## reaction of adsorbed cyclo[C(CH2CH2)CH(O)CHCHCHCH] with adsorbed O to adsorbed cyclo[C(CHCH2)CH(O)CHCHCHCH] and OH on Ru(10-15)
harmonic transition-state theory on RPBE//rev-vdW-DF2 results
remark: a lower path, on which other bonds change too, may exist
log10 of the site-normalized forward rate constant in s⁻¹ at unit coverages, 200 °C: -5.9
log10 of the site-normalized forward rate constant in s⁻¹ at unit coverages, 300 °C: -2.6
log10 of the site-normalized forward rate constant in s⁻¹ at unit coverages, 400 °C: -0.3
log10 of the reverse reaction rate per site in s⁻¹ at unit coverages and 300 °C: -6.7

## the reaction Rh(acac)3* → Rh(acac)2* + acac* on Rh(211), acac: acetylacetonate
harmonic transition-state theory on rev-vdW-DF2 results
remark: this method missed its lab check on barriers; DFT didn't follow the whole path
log10(k1/s⁻¹), forward step, T = 200 °C: 2.1
log10(k1/s⁻¹), forward step, T = 300 °C: 3.8
log10(k1/s⁻¹), forward step, T = 400 °C: 5.0
log10 of the reverse reaction rate per site in s⁻¹ at unit coverages and 300 °C: -18.6
log10 of the reactive sticking coefficient at 300 °C: 0.0

## reaction Mo((CH3)3CN)2(N(CH3)2)2* → Mo(CH3C(CH2)(CH3)N)((CH3)3CN)(N(CH3)2)2* + H* on Mo(110)
harmonic transition-state theory on rev-vdW-DF2 results
remark: this method missed its lab check on barriers
log10(k1/s⁻¹), forward step, T = 200 °C: 6.1
log10(k1/s⁻¹), forward step, T = 300 °C: 7.2
log10(k1/s⁻¹), forward step, T = 400 °C: 8.0
log10 of the reverse reaction rate per site in s⁻¹ at unit coverages and 300 °C: 2.5
log10 of the reactive sticking coefficient at 300 °C: 0.0

## reaction TiF4* + Si* → TiF3* + SiF* on Si-terminated C54-TiSi2(111)
harmonic transition-state theory on rev-vdW-DF2 results
remark: this method missed its lab check on barriers; the surface itself rearranges; the saddle is only one stage's, and another may be higher; DFT didn't follow the whole path
log10 of the site-normalized forward rate constant in s⁻¹ at unit coverages, 200 °C: 7.6
log10 of the site-normalized forward rate constant in s⁻¹ at unit coverages, 300 °C: 8.4
log10 of the site-normalized forward rate constant in s⁻¹ at unit coverages, 400 °C: 8.9

## reaction Ti(N(CH3)2)2(NH)Cl* → Ti(N(CH3)2)2(NH)* + Cl* on N/Ti-terminated TiN(100)
harmonic transition-state theory on RPBE//rev-vdW-DF2 results
log10(k1/s⁻¹), forward step, T = 200 °C: 4.6
log10(k1/s⁻¹), forward step, T = 300 °C: 6.2
log10(k1/s⁻¹), forward step, T = 400 °C: 7.3
log10 of the reverse reaction rate per site in s⁻¹ at unit coverages and 300 °C: 7.4

## TiSi(210) surface reaction SiHI2* → SiHI* + I* (Si-terminated slab, cell edges b < c < a)
harmonic transition-state theory on optB88-vdW//rev-vdW-DF2 results
remark: the same calculation in rev-vdW-DF2 missed its lab check on barriers; a bond is so stretched that an adsorbate may be little more than its pieces; the path may not begin at the reactant's pose
log10(k1/s⁻¹), forward step, T = 200 °C: 11.3
log10(k1/s⁻¹), forward step, T = 300 °C: 11.6
log10(k1/s⁻¹), forward step, T = 400 °C: 11.8

## the reaction Al(CH3CH(CH2)CH3)F* → Al(CH3CH(CH2)CH3)* + F* on Al/Co-terminated CoAl(110)
harmonic transition-state theory on optB88-vdW//rev-vdW-DF2 results
remark: the same calculation in rev-vdW-DF2 missed its lab check on barriers
log10(k1/s⁻¹), forward step, T = 200 °C: 6.2
log10(k1/s⁻¹), forward step, T = 300 °C: 7.3
log10(k1/s⁻¹), forward step, T = 400 °C: 8.1
log10 of the reverse reaction rate per site in s⁻¹ at unit coverages and 300 °C: 12.2

## CH2(ads) → CH(ads) + H(ads) on the Ir(211) surface
harmonic transition-state theory on rev-vdW-DF2 results
remark: this method missed its lab check on barriers
log10(k1/s⁻¹), forward step, T = 200 °C: 8.3
log10(k1/s⁻¹), forward step, T = 300 °C: 9.0
log10(k1/s⁻¹), forward step, T = 400 °C: 9.6
log10 of the reverse reaction rate per site in s⁻¹ at unit coverages and 300 °C: 5.1

## the reaction AlH3I* + TiI3* → TiHI3* + AlH2I* on Al-terminated γ-TiAl(110)
harmonic transition-state theory on r2SCAN+rVV10//rev-vdW-DF2 results
remark: the same calculation in rev-vdW-DF2 missed its lab check on barriers; a bond is so stretched that an adsorbate may be little more than its pieces; the saddle is only one stage's, and another may be higher; DFT didn't follow the whole path; the slab's lower magnetic state isn't used
log10 of the site-normalized forward rate constant in s⁻¹ at unit coverages, 200 °C: 10.9
log10 of the site-normalized forward rate constant in s⁻¹ at unit coverages, 300 °C: 11.3
log10 of the site-normalized forward rate constant in s⁻¹ at unit coverages, 400 °C: 11.5
log10 of the reverse reaction rate per site in s⁻¹ at unit coverages and 300 °C: 9.9

## dissociation of adsorbed TaF4 into TaF3* and F* on Si-terminated TaSi2(10-12)
harmonic transition-state theory on rev-vdW-DF2 results
remark: this method missed its lab check on barriers; the barrier may be far too high, as the path may not begin at the reactant's lowest pose
log10(k1/s⁻¹), forward step, T = 200 °C: 5.0
log10(k1/s⁻¹), forward step, T = 300 °C: 6.3
log10(k1/s⁻¹), forward step, T = 400 °C: 7.2
log10 of the reverse reaction rate per site in s⁻¹ at unit coverages and 300 °C: 8.9

## dissociation of adsorbed AlCl2I into AlCl2* and I* on Al-terminated Al3Ti(110)
harmonic transition-state theory on r2SCAN+rVV10//rev-vdW-DF2 results
remark: the same calculation in rev-vdW-DF2 missed its lab check on barriers
log10(k1/s⁻¹), forward step, T = 200 °C: 11.7
log10(k1/s⁻¹), forward step, T = 300 °C: 11.9
log10(k1/s⁻¹), forward step, T = 400 °C: 12.0
log10 of the reverse reaction rate per site in s⁻¹ at unit coverages and 300 °C: 11.7
log10 of the reactive sticking coefficient at 300 °C: 0.0

## reaction Cu(acac)2* + O* → Cu(acac)* + CH3C(O)2CHC(CH3)O* on Cu(111), acac: acetylacetonate
harmonic transition-state theory on r2SCAN+rVV10//rev-vdW-DF2 results
remark: the same calculation in rev-vdW-DF2 missed its lab check on barriers; the saddle is only one stage's, and another may be higher; DFT didn't follow the whole path
log10 of the site-normalized forward rate constant in s⁻¹ at unit coverages, 200 °C: 3.0
log10 of the site-normalized forward rate constant in s⁻¹ at unit coverages, 300 °C: 4.3
log10 of the site-normalized forward rate constant in s⁻¹ at unit coverages, 400 °C: 5.2
log10 of the reverse reaction rate per site in s⁻¹ at unit coverages and 300 °C: 7.9

## the reaction SiF3* → SiF2* + F* on W(110)
harmonic transition-state theory on optB88-vdW//rev-vdW-DF2 results
remark: the same calculation in rev-vdW-DF2 missed its lab check on barriers
log10(k1/s⁻¹), forward step, T = 200 °C: 6.4
log10(k1/s⁻¹), forward step, T = 300 °C: 7.5
log10(k1/s⁻¹), forward step, T = 400 °C: 8.3
log10 of the reverse reaction rate per site in s⁻¹ at unit coverages and 300 °C: 9.7

## HCl(a) → Cl(a) + H(a) step on a hexagonal MoSi2(10-11) slab terminated by Si
harmonic transition-state theory on r2SCAN+rVV10//rev-vdW-DF2 results
remark: the same calculation in rev-vdW-DF2 missed its lab check on barriers
log10(k1/s⁻¹), forward step, T = 200 °C: 10.3
log10(k1/s⁻¹), forward step, T = 300 °C: 10.5
log10(k1/s⁻¹), forward step, T = 400 °C: 10.6
log10 of the reverse reaction rate per site in s⁻¹ at unit coverages and 300 °C: -3.0
log10 of the reactive sticking coefficient at 300 °C: -1.4

## reaction cyclo[CH(SiI3)CHCHCHCH]* → cyclo[CH(SiI2)CHCHCHCH]* + I* on Si-terminated Mo3Si(110)
harmonic transition-state theory on RPBE//rev-vdW-DF2 results
log10(k1/s⁻¹), forward step, T = 200 °C: 7.4
log10(k1/s⁻¹), forward step, T = 300 °C: 8.3
log10(k1/s⁻¹), forward step, T = 400 °C: 9.0
log10 of the reverse reaction rate per site in s⁻¹ at unit coverages and 300 °C: 4.4
log10 of the reactive sticking coefficient at 300 °C: -5.6

## Rh(CH2CHCH2)(CO)(ads) → Rh(CO)(ads) + CH2CHCH2(ads) on RhSi(011) with Si termination, MnP structure type, axes b < a < c
harmonic transition-state theory on rev-vdW-DF2 results
remark: this method missed its lab check on barriers; only an estimate, as no saddle converged
log10(k1/s⁻¹), forward step, T = 200 °C: 7.6
log10(k1/s⁻¹), forward step, T = 300 °C: 8.5
log10(k1/s⁻¹), forward step, T = 400 °C: 9.2
log10 of the reverse reaction rate per site in s⁻¹ at unit coverages and 300 °C: 11.2

## *AlI → *Al + *I on the mixed Al/Ir-terminated IrAl(110) surface
harmonic transition-state theory on rev-vdW-DF2 results
remark: this method missed its lab check on barriers
log10(k1/s⁻¹), forward step, T = 200 °C: 6.2
log10(k1/s⁻¹), forward step, T = 300 °C: 7.2
log10(k1/s⁻¹), forward step, T = 400 °C: 8.0
log10 of the reverse reaction rate per site in s⁻¹ at unit coverages and 300 °C: 9.2
log10 of the reactive sticking coefficient at 300 °C: 0.0

## H loss from cyclo[C(CH2CH3)CH2CH2CH2CH2]* to the surface, giving cyclo[C(CH2CH3)CH2CH2CH2CH]* + H*, on Co(0001)
harmonic transition-state theory on rev-vdW-DF2 results
remark: this method missed its lab check on barriers
log10(k1/s⁻¹), forward step, T = 200 °C: 11.9
log10(k1/s⁻¹), forward step, T = 300 °C: 12.0
log10(k1/s⁻¹), forward step, T = 400 °C: 12.1
log10 of the reverse reaction rate per site in s⁻¹ at unit coverages and 300 °C: 4.2

## loss of one H atom from adsorbed CH3CH2CH3 to the Ni/Si-terminated NiSi(111) surface, leaving CH3CHCH3* and H*
harmonic transition-state theory on RPBE//rev-vdW-DF2 results
remark: the reactant is unbound in this method, so this means little
log10(k1/s⁻¹), forward step, T = 200 °C: -1.3
log10(k1/s⁻¹), forward step, T = 300 °C: 1.0
log10(k1/s⁻¹), forward step, T = 400 °C: 2.7

## HCO(ads) → CO(ads) + H(ads) on ε-TaN(10-11) (N termination)
harmonic transition-state theory on r2SCAN+rVV10//rev-vdW-DF2 results
remark: the same calculation in rev-vdW-DF2 missed its lab check on barriers; the saddle has no imaginary mode on a rigid slab; the barrier may be too low, as DFT didn't follow the whole path
log10(k1/s⁻¹), forward step, T = 200 °C: -2.8
log10(k1/s⁻¹), forward step, T = 300 °C: 0.2
log10(k1/s⁻¹), forward step, T = 400 °C: 2.2
log10 of the reverse reaction rate per site in s⁻¹ at unit coverages and 300 °C: 4.1

## surface reaction AlH(CH3)2Cl(ads) + NiCl(ads) → Al(CH3)2Cl(ads) + NiHCl(ads) on Al/Ni-terminated NiAl(110)
harmonic transition-state theory on optB88-vdW//rev-vdW-DF2 results
remark: the same calculation in rev-vdW-DF2 missed its lab check on barriers; only an estimate, as no saddle converged
log10 of the site-normalized forward rate constant in s⁻¹ at unit coverages, 200 °C: 10.9
log10 of the site-normalized forward rate constant in s⁻¹ at unit coverages, 300 °C: 11.1
log10 of the site-normalized forward rate constant in s⁻¹ at unit coverages, 400 °C: 11.3
log10 of the reverse reaction rate per site in s⁻¹ at unit coverages and 300 °C: 5.9

## the reaction cyclo[C(CH2CH3)(SiH)CHCHCHCH]* → cyclo[C(CH2CH3)(Si)CHCHCHCH]* + H* on Si-terminated NiSi2(111)
harmonic transition-state theory on r2SCAN+rVV10//rev-vdW-DF2 results
remark: the same calculation in rev-vdW-DF2 missed its lab check on barriers
log10(k1/s⁻¹), forward step, T = 200 °C: 3.9
log10(k1/s⁻¹), forward step, T = 300 °C: 5.7
log10(k1/s⁻¹), forward step, T = 400 °C: 7.0
log10 of the reverse reaction rate per site in s⁻¹ at unit coverages and 300 °C: 6.5

## dissociation of adsorbed HCHO into HCO* and H* on Al-terminated RuAl(100)
harmonic transition-state theory on rev-vdW-DF2 results
remark: this method missed its lab check on barriers
log10(k1/s⁻¹), forward step, T = 200 °C: 5.2
log10(k1/s⁻¹), forward step, T = 300 °C: 6.5
log10(k1/s⁻¹), forward step, T = 400 °C: 7.5
log10 of the reverse reaction rate per site in s⁻¹ at unit coverages and 300 °C: 10.9
log10 of the reactive sticking coefficient at 300 °C: 0.0